First-principles data

PET-OMat-S+D3(BJ) (machine-learned potential) run on InSbSeTe2 (space group R3m), +1.5% uniaxial strain along [1-100] finished: mean atomic volume = 28.9 Å^3/atom